## Zn2SnO4 (P4122) with 12.5% of the Zn sites occupied by Al (3.1×10²¹ cm⁻³), periodic supercell, dopant charge state q = 0, site next to 6 O, undoped r2SCAN cell parameters, SOC not included
LAK on r²SCAN geometries results
remark: the same calculation in HSE06 missed its lab check
optical effective mass along c (undoped host with as many electrons in rigid bands): 0.566 m_e
optical effective mass perpendicular to c (undoped host with as many electrons in rigid bands): 0.579 m_e

## Zn2SnO4 (P4122) with 3.12% of the O sites occupied by F (1.5×10²¹ cm⁻³), dopants neutral and periodically repeated, neighbours 3 Zn and 1 Sn, cell held at the undoped r2SCAN lattice, Wyckoff site symmetry 1, SOC off
TASK on r²SCAN geometries results
remark: the same calculation in HSE06 missed its lab check; another form is close in energy, and other methods may prefer it
optical effective mass along c (undoped host with as many electrons in rigid bands): 0.482 m_e
optical effective mass perpendicular to c (undoped host with as many electrons in rigid bands): 0.489 m_e

## Ce-substituted Zn2SnO4 (P4122) (3.12% Zn-site substitution, [Ce] = 7.7×10²⁰ cm⁻³), periodic supercell, dopant charge state q = 0, site next to 4 O, undoped r2SCAN cell parameters, SOC not included
TASK on r²SCAN geometries results
remark: the same calculation in HSE06 missed its lab check; the relaxation didn't fully converge
optical effective mass along c (undoped host with as many electrons in rigid bands): 0.421 m_e
optical effective mass perpendicular to c (undoped host with as many electrons in rigid bands): 0.414 m_e

## I_S-doped wurtzite CdS (P63mc, 2.78% of S sites, 5.5×10²⁰ cm⁻³), regular array of uncharged dopant atoms, r2SCAN+rVV10-optimized cell of the undoped host, spin-orbit effects omitted
r2SCAN meta-GGA results
remark: the same calculation in HSE06 missed its lab check
optical effective mass along c (undoped host with as many electrons in rigid bands): 0.354 m_e
optical effective mass perpendicular to c (undoped host with as many electrons in rigid bands): 0.387 m_e

## rhombohedral InGaZnO4 (R3m) with Br substituting for 6.25% of the O (3.1×10²¹ dopants per cm³), layered crystal, Ga and Zn never sharing a layer, neutral dopant supercell, 3m site bonded to 1 Ga and 3 Zn, cell not relaxed after doping (undoped r2SCAN lattice), no spin-orbit
HSE06 on r²SCAN geometries results
remark: this method missed its lab check; the structure may be peculiar to so small a cell
optical effective mass along c (undoped host with as many electrons in rigid bands): 1.05 m_e
optical effective mass perpendicular to c (undoped host with as many electrons in rigid bands): 0.532 m_e

## α-Ga2O3 (R-3c) doped with Zr on 6.25% of the Ga sites (2.6×10²¹ cm⁻³), regularly spaced neutral dopants, constrained to the pristine r2SCAN cell, no SO coupling
r2SCAN meta-GGA results
remark: the same calculation in HSE06 missed its lab check
optical effective mass along c (undoped host with as many electrons in rigid bands): 0.563 m_e
optical effective mass perpendicular to c (undoped host with as many electrons in rigid bands): 0.526 m_e

## InAlP2 (space group P-4m2) with 12.5% of the Al atoms replaced by Be (1.4×10²¹ cm⁻³), ordered alloy, periodically repeated neutral dopants, lattice constants fixed at the undoped r2SCAN values, no SOC
LAK on r²SCAN geometries results
remark: the same calculation in HSE06 missed its lab check
optical effective mass along c (undoped host with as many holes in rigid bands): 0.758 m_e
optical effective mass perpendicular to c (undoped host with as many holes in rigid bands): 0.720 m_e

## heavily Zn-doped GaAlAs2 (P-4m2) with 3.12% substitution on the Al sublattice (3.4×10²⁰ cm⁻³), ordered alloy, periodically repeated neutral dopants, lattice constants fixed at the undoped r2SCAN values, no SOC
TASK on r²SCAN geometries results
remark: the same calculation in HSE06 missed its lab check
optical effective mass along c (undoped host with as many holes in rigid bands): 0.460 m_e
optical effective mass perpendicular to c (undoped host with as many holes in rigid bands): 0.466 m_e